First-principles data

Within DFT (r2SCAN), Cs1 La1 O12 P4 in P2_1, #4 is found to have a bulk modulus of 46 GPa. Nb1 Si1 Zr1 in P4/nmm, #129 was studied in DFT (r2SCAN), where its bulk modulus equals 158 GPa. Sr4Pd5Zn3 in P-6m2 was studied in DFT (r2SCAN), where its bulk modulus equals 56 GPa. Al1 Au3 Ca4 in Pmm2, #25 was studied in DFT (r2SCAN), where its bulk modulus equals 47 GPa.